Computed values

HISS predicts that YNi4Ga2Al (11-20) in R-3m, rhombohedral (6.0 Å slab) has a calculated band gap of 0.00 eV. HSE06 gives Sc3Pd2Zn (110) in P4/mmm, tetragonal (9.3 Å slab) a calculated band gap of 0.00 eV. HISS predicts that MgAgCl3 (11-20) in R-3, rhombohedral (9.7 Å slab) has a calculated band gap of 5.07 eV. evGW0@r2SCAN predicts that CuAgHgSiS4 in Pc, monoclinic has a calculated band gap of 1.30 eV. WC gives CsRbNa4P2 in Pmm2, orthorhombic a calculated band gap of 0.22 eV. r2SCAN+D3(BJ) gives the (100) surface of La2AgGa2 in P4/mbm (14.2 Å film) a calculated band gap of 0.00 eV. HSE06 gives PtPd2Ge4 (11-20) in R-3m, rhombohedral (7.9 Å slab) a calculated band gap of 0.00 eV. HSE06 predicts that Zn4In2AsPN8 in Pm, monoclinic has a calculated band gap of 2.58 eV. HSE06 predicts that CoNi4Cu5 (100) in C2/m, monoclinic (12.4 Å slab) has a calculated band gap of 0.00 eV. HSE06 gives Sn3SiSe5O3 in C2, monoclinic a calculated band gap of 0.19 eV. PBEsol predicts that ScGaN2 in C2/m, monoclinic has a calculated band gap of 1.13 eV. PBEsol predicts that TiW2 (100) in I4/mmm, tetragonal (11.0 Å slab) has a calculated band gap of 0.00 eV. GW (G0W0 from r2SCAN) predicts that K2Pd3Te4 in Fmmm, orthorhombic has a calculated band gap of 0.98 eV. HSE06 gives Pd2Au8Al in C2/m, monoclinic a calculated band gap of 0.00 eV. MS-PBEl gives CsKCd2P2 in C2/m, monoclinic a calculated band gap of 0.61 eV. HSE06 gives TiNiAl6 in C2, monoclinic a calculated band gap of 0.00 eV.